DFT results

[HSE06] rutile stannic oxide [P4_2/mnm, tetragonal], Fe substitutional on Sn (Fe_Sn), charge -1, spin 5/2, about D2h symmetry, nucleus: Sn with 6 O at 2.05 to 2.07 Å, 4.76 Å from the atom with the most spin, mean of 4 alike: Voronoi atomic spin population ρ = 0.000 electrons
[r²SCAN+rVV10//rev-vdW-DF2] the reaction SiF(CH3)2* → SiFCH3* + CH3* on Ir(111) (remark: not checked against measurements): ΔE of reaction with adsorbates at infinite separation = -0.54 eV
[ωB97M-V with measured sublimation enthalpies and rev-vdW-DF2's formation energy of the solid] net deposition reaction Pt(CH2CHCH2)2 (g) + 1⁄2 Si2H6 (g) -> PtSi (s) + 2 CH3CHCH2 (g) + 1⁄2 H2 (g) (remark: this method missed its lab check): ΔH(298 K) of reaction = -3.87 eV
[PBEsol ΔSCF on r²SCAN geometries] monoclinic hafnia, interstitial Cu (Cu_i), charge -1, atom: O with 1 Cu at 1.95 Å and 3 Hf at 2.14 to 2.18 Å, 2.0 Å from the defect (remark: such values missed their lab check): O 1s XPS chemical shift vs. the equivalent site in the defect-free crystal = 0.21 eV, O 1s binding energy minus its site-averaged value in the defect-free lattice = -0.03 eV
[HSE06-D3(BJ)//r²SCAN+rVV10] β-Si3N4(0001) with 6.0 OH and 6.0 NH per nm², reaction N-H* + RuCp2 → N-Ru(C5H5)* + CpH (RuCp2 = bis(cyclopentadienyl)ruthenium), 1.50 nm² cell (remark: r2SCAN+rVV10 missed its lab check on barriers; a higher saddle may lie on the way; a lower path may exist; a structure isn't fully relaxed; the slab has a lower form): activation barrier from the adsorbed state = 2.84 eV, transition-state energy relative to the separated reactants = 2.13 eV
[rev-vdW-DF2] the reaction cyclo[CH(SiCl3)CHCHCHCH]* → (Cp)* + SiCl3* on Si-terminated hexagonal MoSi2(10-11) (remark: not checked against measurements): ΔE of reaction with adsorbates at infinite separation = 0.25 eV
[a collision-limit estimate on CCSD(T)//PBE0-D3(BJ) with Lindemann falloff] gas-phase reaction RuOF → RuF + O (remark: not checked against measurements; the program warned about an electronic state; a ground state's spin is unsure; spin-orbit coupling is treated only roughly): log10 of the upper-bound first-order rate constant (s⁻¹) at 300 °C under 100 Pa of N2 = -38.7
[DD-RSH-CAM] h-boron nitride [P6_3/mmc, hexagonal], Si substitutional on B (Si_B) (remark: this method missed its lab check): highest stable charge state = 1 e, lowest stable charge state q = -1 e
[r2SCAN] SiGe (F-43m) with N replacing 0.926% of the Si atoms (2.2×10²⁰ cm⁻³), ordered alloy, periodically repeated neutral dopants, lattice constants fixed at the undoped r2SCAN values, no SOC (remark: not checked against measurements): calculated average minority-spin in-gap impurity band energy relative to the VBM = 0.49 eV, calculated lower edge of the minority-spin impurity band in the gap relative to the VBM = 0.30 eV, calculated in-gap impurity band (IB) upper edge for minority spin (VBM = 0) = 0.54 eV, band filling of the minority-spin impurity states in the gap = 24 %, proportion of the impurity-induced minority-spin gap states residing on nitrogen = 12 %, weight of the minority-spin in-gap impurity band on the neighbors of N = 34 %
[transition-state theory on r²SCAN+rVV10] OH-terminated amorphous InGaZnO4 (6.9 OH nm⁻²), reaction O-H* + Ru(EtCp)2 → O-Ru(EtCp)* + EtCpH (Ru(EtCp)2 = bis(ethylcyclopentadienyl)ruthenium) at a full inhibitor layer of butanethiol (bound by BuSH + OH* → C4H9S* + H2O; 5.2 per nm²), at a gas pressure of 10 Pa, in a 1.16 nm² simulation cell (remark: not checked against measurements; from a constrained structure, not a true saddle; one patch of a glass that a learned potential made; the final products' energy is unknown; the slab has a lower form; with estimated vibrations): lg(r_net / s⁻¹) per site, competing pathways excluded, T = 150 °C = -67.3, lg(r_net / s⁻¹) per site, competing pathways excluded, T = 250 °C = -54.8, lg(r_net / s⁻¹) per site, competing pathways excluded, T = 350 °C = -46.2
[transition-state theory on rev-vdW-DF2//r²SCAN+rVV10 (no better than guessing on published processes)] bare W(110) vs. amorphous Si3N4, NH2 and NH densities 4.3 and 4.3 nm⁻², initial uptake of HfI4 after the inhibitor 3-hexyne (100 Pa; a layer with a one-molecule gap in each cell wherever it stays), partial pressure of the precursor: 10 Pa (remark: this method missed its lab check on sticking probabilities; first steps on ideal surfaces, not a film's selectivity; one patch of a glass that a learned potential made; the limits are for a further step that takes 1 s or no time; the slab has a lower form; this approach missed its lab check on selectivity; uptake on Si3N4 may be too high; uptake on W(110) may be too high): log10 uptake-rate ratio, W(110) over Si3N4, at 350 °C (lower bound) = -1.4, upper limit of log10(R_W(110)/R_Si3N4) for uptake at 350 °C = 0.0
[PBE0-D3(BJ)] gas-phase reaction Sr(OEt)2 → Sr(OEt) + OEt: reactant Sr-O distance to the leaving group = 2.152 Å, total Wiberg-Mayer bond order to the leaving ligand = 0.33, relaxed force constant of the breaking bond = 199 N/m, atoms-in-molecules (AIM) charge on the leaving ligand in the reactant = -0.82 e, ΔE_elec for dissociation into unrelaxed fragments = 372 kJ mol⁻¹